{"formula": "PdGa2F8", "sg": "C2/m", "case": "at 2 GPa", "xc": "rev-vdW-DF2", "theoretical Eg [eV]": 0.34}